DFT results

Formula  Space group  Case  Theory  Remark  Result
AlB2-type tantalum diboride  P6/mmm  (10$\bar{1}$1) facet  r2SCAN meta-GGA  -  surface energy 1.51 J/m²
SiOS3  P31  -  r2SCAN+rVV10  -  bulk modulus 10 GPa
rhombohedral Sc$_2$MgN  R$\bar{3}$m  -  r2SCAN meta-GGA  the magnetic order is undecided  net magnetic moment 0.00 μB per atom
Ba3IrO6  P21/c  -  r2SCAN meta-GGA  -  theoretical least direct gap 0.91 eV
cubic CrGa$_4$  Im$\bar{3}$m  (211) facet, non-spin-polarized  r2SCAN meta-GGA  -  surface energy 1.67 J/m²
monoclinic LaScSi$_2$B$_2$O$_{10}$  Pc  -  r2SCAN meta-GGA  -  net magnetic moment 0.00 μB per atom
rhombohedral tellurium(VI) fluoride (TeF$_6$)  R$\bar{3}$  (10$\bar{1}$0) facet  r2SCAN+rVV10  -  surface energy 0.13 J/m²
triclinic BiTcO$_5$  P$\bar{1}$  -  r2SCAN+rVV10  -  bulk modulus 31 GPa